the asymmetric 43.2° grain boundary (5 -8 4)/(-10 -2 1) (Σ35) in fluorite NiSi2 by r2SCAN meta-GGA (remark: not checked against measurements) → grain boundary energy 1.11 J/m^2
Σ33(554)[11̄0] symmetric tilt boundary in a bcc Nb bicrystal by DFT (PBEsol) (remark: the same calculation in r2SCAN missed its lab check) → grain boundary energy 1.340 J/m^2